Computed values

When MoNbCN in R3m is calculated with MS2, the electronic DOS in a window of about ±0.2 eV centered on the Fermi energy is 0.381 states/eV per atom and the Fermi velocity averaged over the Fermi surface is 5.296 10⁵ m/s.
We ran LDA on rhombohedral Al$_4$TeSe$_2$S in R3m, rhombohedral and found that its formation energy is -0.6 eV atom⁻¹.
We ran PBE on tetragonal BaFe$_2$HfO$_6$ in P4/mmm, tetragonal and found that its total magnetic moment per atom is 0.5 Bohr magnetons per atom.
When monoclinic ordered In$_{0.75}$Al$_{0.25}$As in Cm, monoclinic (-0.5% biaxial strain in the (001) plane) is calculated with PBEsol, the d$_{max}$ from In to its first coordination shell is 2.654 angstrom and the perpendicular strain ε$_⊥$ along the (001) normal is 0.462 %.
When tetragonal BaCaTi$_2$O$_6$ in P4/mmm, tetragonal (-2% uniaxial strain along [001]) is calculated with PET-OMAD-S (machine-learned potential), the mean atomic volume is 12 Å^3/atom.
We ran PBEsol on InScZnO4 in R3m (-1.5% uniaxial strain along [1-100]) and found that its cell parameter a is 3.369 angstrom, its cell parameter along the c axis is 26.50 angstrom, its theoretical density is 5.465 g/cm3, its mean nearest-neighbour (NN) spacing is 2.023 angstrom, its minimum first-shell distance around Zn is 1.970 angstrom and its d$_{max}$ from Zn to its first coordination shell is 2.034 angstrom.
When rhombohedral Zn$_2$SnGeO$_6$ in R3, rhombohedral is calculated with PBE (remark: without LO-TO splitting), the highest optical phonon frequency at Γ is 662 cm-1.
When rhombohedral Cu$_3$TeS$_3$Cl in R3m, rhombohedral (+1% biaxial strain in the (11-20) plane) is calculated with PW91 (remark: doubtful), the m$_h$* (harmonic average over directions) is 0.960 m_0.
When trigonal Ge$_3$PbC$_4$ in P3m1, trigonal is calculated with PBE+D3(BJ), the formation energy is 1.2 eV atom⁻¹.
We ran PBE on orthorhombic TaMn$_2$IrCo$_2$ in Pmma, orthorhombic and found that its total magnetic moment per atom is 0.0 Bohr magnetons per atom.
We ran PBEsol on rhombohedral Mg$_2$Sn$_3$O$_5$ in R3m, rhombohedral (on the lattice of Mg2Zn3O5) and found that its mean nearest-neighbour (NN) spacing is 2.094 angstrom and its avg. NN distance at the Sn site (4 neighbors) is 2.179 angstrom.
When BeTeO4 in I-4 is calculated with MACE-MPA-0 (machine-learned potential), the elastic tensor component C$_{44}$ is 28.47 GPa, the isotropic Poisson ratio (VRH) is 0.209, the polycrystalline longitudinal sound velocity is 3.772 km/s, the speed of sound (shear waves, polycrystal) is 2.289 km/s and the Debye temperature (elastic) is 306.7 K.
We ran LDA on cubic PtNiSi in F-43m, cubic (at 10 GPa) and found that its lowest optical-branch frequency at the BZ center (negative for an imaginary mode) is 224.5 cm-1.
When tetragonal Ba$_2$CaSn$_3$O$_9$ in P4/mmm, tetragonal is calculated with PBE (remark: doubtful), the m$_h$* (harmonic average over directions) is 1.202 m_0.
When hexagonal FeSe is calculated with RPBE, the theoretical electronic band gap is 0.0 eV.
When MgZn4O5 in P63mc is calculated with SevenNet-l3i5 (machine-learned potential), the mean atomic volume is 12 Å^3/atom.
We ran r2SCAN+D3(BJ) on trigonal ordered MoS$_{0.5}$Se$_{1.5}$ in P3m1, trigonal and found that its mean atomic volume is 20 Å^3/atom.
We ran PET-MAD-S 1.6 (machine-learned potential) on rhombohedral SrZrPt$_2$Bi$_2$ in R3m, rhombohedral and found that its K$_0$ is 65 GPa.
When wurtzite ZnO in P63mc (at 4 GPa) is calculated with PBEsol (remark: doubtful), the average ε$_∞$ is 5.542. Measurements on ZnO (wurtzite, P63mc) at ambient pressure find an electronic permittivity of 3.7 (298 K).
We ran PBE on tetragonal ordered Sc$_{0.6}$In$_{0.4}$N in I4/mmm, tetragonal and found that its theoretical minimum vertical band gap is 0.409 eV.
We ran revPBE on NbN in Fm-3m (remark: doubtful: it includes the strain energy of another functional's geometry) and found that its formation energy is -0.8 eV atom⁻¹. Measurements on NbN (phase not stated) find a formation enthalpy of -56.2 kcal/mol (298 K).
When BiRuTi2O6 in R3 is calculated with SevenNet-l3i5 (machine-learned potential), the polycrystalline shear modulus in the Voigt-Reuss-Hill approximation is 36.51 GPa, the Young's modulus E in the Hill approximation is 101.3 GPa, the elastic tensor component C$_{11}$ is 209.7 GPa, the elastic tensor component C$_{12}$ is 145.6 GPa, the elastic tensor component C$_{13}$ is 123.5 GPa and the elastic tensor component C$_{33}$ is 170.3 GPa.
We ran PBE+D3(BJ) on hexagonal InS in P6$_3$/mmc, hexagonal and found that its polycrystalline shear modulus in the Voigt-Reuss-Hill approximation is 16.24 GPa, its Young's modulus E in the Hill approximation is 41.25 GPa, its elastic tensor component C$_{11}$ is 74.12 GPa, its elastic tensor component C$_{12}$ is 24.72 GPa and its elastic tensor component C$_{13}$ is 13.31 GPa.
When hexagonal ScYO$_3$ in P6$_3$/mmc, hexagonal (at 9 GPa) is calculated with PBE, the cell parameter a is 3.550 angstrom, the cell parameter along the c axis is 12.35 angstrom, the theoretical density is 4.482 g/cm3, the mean nearest-neighbour (NN) spacing is 2.150 angstrom, the minimum first-shell distance around O is 2.049 angstrom and the d$_{max}$ from O to its first coordination shell is 2.228 angstrom. Experiment gives ScYO3 (perovskite, Pnma) at ambient pressure a density of 4.931 g/cm³ (from unit-cell volume).